silicon (100) surface (2×1) whose dimers each carry one hydrogen atom and one NH₂ group, with all the groups on the same side of the row, O atom (in C5H8O2; bonded to C, and to Si of the surface; accepting an H bond from O) of reacted acetylacetone (enol) (inserted into a surface Si-Si bond), coverage 0.85 per nm² | PBEsol ΔSCF on r2SCAN+rVV10 geometries (remark: other products may be lower) | O 1s binding energy (referenced to the vacuum level of the adsorbate-free surface, calibrated to one measured line): 535.98 eV
hydroxylated α-Al2O3(0001), with 15.3 bridging OH per nm², O atom (in a molecule with no bond to the surface; bonded to H and C; accepting 2 H bonds from O, donating an H bond to O) of intact adsorbed MeOH, coverage 0.73 per nm² | PBEsol ΔSCF on r2SCAN+rVV10 geometries | O 1s binding energy (referenced to the vacuum level of the adsorbate-free surface, calibrated to one measured line): 536.90 eV | XPS chemical shift of O 1s from the substrate component: 2.56 eV